When ZnSrOTe(100) surface in Cmc2₁ (d_slab = 4.2 Å) is calculated with GGA-PBEsol, the theoretical VBM–CBM gap is 2.3 eV.
We ran r²SCAN on Sn₂Mn₃(101̄1) surface in R3̄m (d_slab = 8.9 Å) (remark: not the ground state) and found that its D(E) averaged from about 0.2 eV below to about 0.2 eV above EF is 0.644 states/eV per atom, its spin polarisation of the electronic states near the Fermi level is -41.34 % and its max. atomic spin moment ms is 4.190 μB.
We ran SevenNet-l3i5 (machine-learned potential) on FeMnV₆Zr in Cm and found that its incompressibility is 159 GPa.
When substitutional vanadium on the niobium site in NbTi₃N in R3̄m (substituted fraction x = 1/7) is calculated with r²SCAN, the D(E) averaged from about 0.4 eV below to about 0.4 eV above EF is 0.630 states/eV per atom.